Simulation summary

| Crystal | Space group | Case | Method | Remark | Result | measured |
|---|---|---|---|---|---|---|
| Bi<sub>2</sub>OsNiZr<sub>2</sub> | #122 | 189Os Mössbauer spectrum | r2SCAN | - | Os IS (vs. 189Ir source) 0.01 mm/s; quadrupole coupling eQV_zz at the Os site 0.68 mm/s; V<sub>zz</sub>(Os) 0.95 ×10²¹ V/m²; Os quadrupolar asymmetry parameter η<sub>Q</sub> 0.00 | - |
| In<sub>3</sub>Au<sub>2</sub>Pd<sub>3</sub> | #193 | - | r2SCAN | - | V<sub>zz</sub>(Au) -14.4 ×10²¹ V/m²; Au quadrupolar asymmetry parameter η<sub>Q</sub> 0.00 | - |
| ScCo8 | I4/mmm | - | r²SCAN+SOC | - | scandium orbital moment m<sub>orb</sub> for S ∥ c -0.009 μB; orbital contribution to the Sc magnetic moment with spins oriented along the a axis -0.013 μB | - |
| Ca<sub>4</sub>C<sub>3</sub>S | #2 | - | r2SCAN | - | Ca 3d projected DOS at the Fermi level (states/eV per Ca atom) 0.034; C 2p projected DOS at the Fermi level (states/eV per C atom) 0.007; S 3p projected DOS at the Fermi level (states/eV per S atom) 0.005 | - |
| LuNbO4 | P2/c | Ti on Nb's site | r²SCAN with HSE06 band edges | - | (0/-) CTL above the VBM 1.04 eV; (0/-) CTL below the CBM 3.93 eV | - |
| ceria (CeO<sub>2</sub>) | - | at the r2SCAN geometry | G₀W₀@r²SCAN | - | calculated energy band gap 3.25 eV | band gap 3.2 eV (bulk) |
| O<sub>66.67</sub>Ti<sub>33.33</sub> glass | - | palladium atom occupying a titanium site | HSE06 | this method failed its lab check; a learned potential made the glass | σ of ε(-2/-4) − E<sub>VBM</sub> over sites 0.13 eV | - |
| Ca<sub>4</sub>SiN<sub>4</sub> | #14 | sulfur atom occupying a nitrogen lattice site, 4e site, x = 0.4, y = 0.53, z = 0.6, in the growth limit that most favours the defect | r²SCAN with HSE06 band edges | further charges may be stable | defect formation energy at mid-gap 1.03 eV | - |
| Fe<sub>2</sub>Mn<sub>2</sub>VTaGe<sub>2</sub> | #115 | - | r²SCAN+SOC | - | magnetocrystalline anisotropy K 0.061 MJ/m³; magneto-crystalline anisotropy energy E<sub>MCA</sub> 0.0084 meV per magnetic atom | - |
| monoclinic NbAlO<sub>4</sub> | - | tungsten atom occupying a niobium lattice site, optimal growth conditions for forming the defect | r²SCAN with HSE06 band edges | - | defect formation energy at mid-gap -0.41 eV | - |
| AuCo<sub>2</sub>Ta<sub>2</sub> | #127 | - | r²SCAN+SOC | - | tantalum orbital moment m<sub>orb</sub> for S ∥ c -0.007 μB; orbital contribution to the Ta magnetic moment with spins oriented along the a axis -0.006 μB | - |
| Ru<sub>2</sub>Zr | #227 | - | r2SCAN | - | Curie–Weiss temperature 96 K | - |